FeCoRh<sub>2</sub>As<sub>4</sub> (Cc)
functional: LDA
mean density of states in a window of roughly ±0.4 eV centred on E<sub>F</sub>: 0.515 states/eV per atom

W<sub>3</sub>GeSi<sub>5</sub>(110) surface (I4mm), thickness t = 6.8 Å
functional: r2SCAN
surface energy σ: 2.29 J m⁻²

Pd<sub>3</sub>AsSe (C2/m)
functional: r2SCAN
remark: without LO-TO splitting
highest phonon wavenumber at q = 0 (without LO–TO splitting): 263 cm-1

V<sub>2</sub>CrCo (P4/mmm)
functional: PBEsol
lowest optical phonon frequency at Γ (imaginary shown as negative): 170.3 cm-1

PdAg<sub>2</sub>(001) surface (Pnma), thickness t = 9.1 Å
functional: PBEsol
surface energy σ: 1.27 J m⁻²

Au<sub>2</sub>Ag<sub>6</sub>Sb (Immm)
functional: PBEsol
remark: without LO-TO splitting
highest phonon wavenumber at q = 0 (without LO–TO splitting): 160 cm-1

MgLaCu2Ga2 (C2/m), neutral La vacancy, 24-atom cell, from the pure elements
functional: r2SCAN+SOC
remark: doubtful: it includes the strain energy of another functional's geometry
defect formation energy: 3.89 eV

SrMoO<sub>4</sub> (C2/c)
functional: PBEsol
remark: doubtful: it relaxed to a cell whose proportions differ from the given one's by over 8%
theoretical largest energy gap near the Fermi level: 3.694 eV
theoretical occupied-unoccupied gap: 3.694 eV

NbRu3Ge2 (P4/mmm), (101) surface, 11.4 Å film
functional: r2SCAN
surface energy σ: 2.01 J m⁻²

YFeF6 (Fm-3m), (110) surface, 8.7 Å film
functional: HISS
remark: doubtful: it includes the strain energy of another functional's geometry
surface energy σ: 1.28 J m⁻²

Zr<sub>4</sub>GaPN<sub>2</sub> (P-6m2), neutral Ga-on-N antisite (Ga<sub>N</sub>), 32-atom simulation cell, with respect to the elemental phases
functional: PET-OMAD-S (machine-learned potential)
defect formation energy: 5.36 eV

AuSb (R-3m), Bi dopant on a Sb site (Bi<sub>Sb</sub>), 1 of 14 replaced
functional: HSE06
mean density of states in a window of roughly ±0.4 eV centred on E<sub>F</sub>: 0.371 states/eV per atom

Rh3Sn7 (Im-3m), neutral Sn vacancy (7-fold site), 40-atom cell, Sn-rich
functional: PET-OMat-S (machine-learned potential)
defect formation energy: 0.54 eV

Pb<sub>6</sub>S<sub>2</sub>Se<sub>3</sub>Te (P-3m1), neutral Se vacancy (V<sub>Se</sub>) (site 1 of 2), supercell of 48 atoms
functional: HSE06
theoretical largest energy gap near the Fermi level: 0.606 eV
theoretical occupied-unoccupied gap: 0.606 eV

Li<sub>2</sub>MgSnSe<sub>2</sub>S<sub>2</sub> (Pc)
functional: r2SCAN
density ρ: 3.280 g/cc
average nearest-neighbor distance: 2.448 Å
lattice parameter along the a axis: 6.599 Å
length of lattice vector b: 7.048 Å
lattice constant c: 10.55 Å
β (conventional cell): 128.6 deg

SrNiGa3 (I4mm)
functional: PBEsol
mean density of states in a window of roughly ±0.4 eV centred on E<sub>F</sub>: 0.510 states/eV per atom
G<sub>VRH</sub>: 36.35 GPa
VRH-averaged elastic modulus E: 93.54 GPa
stiffness matrix element C11: 125.3 GPa
stiffness matrix element C12: 25.70 GPa
stiffness matrix element C13: 61.01 GPa